First-principles data

r2SCAN+rVV10 predicts that triclinic SnSb$_{2}$Se$_{5}$ (P1, triclinic) has an elastic constant C$_{24}$ of -3.5 GPa, an elastic constant C$_{25}$ of -0.2 GPa, an elastic constant C$_{26}$ of -1.9 GPa, an elastic constant C$_{34}$ of -10.9 GPa, an elastic constant C$_{35}$ of 1.5 GPa and an elastic constant C$_{36}$ of 0.2 GPa.
r2SCAN+rVV10 predicts that monoclinic KAg$_{2}$Sb$_{2}$ (C2/m, monoclinic) has a resistivity–mean free path product along the worst axis of 32.3 ×10⁻¹⁶ Ω m².